Computed values

When gallium on the silicon site (GaSi) (next to 4 Si) in SiGe in R3m (sublattice concentration 1/16) is calculated with RPBE (remark: doubtful: it includes the strain energy of another functional's geometry), the energy of substitution is 0.53 eV.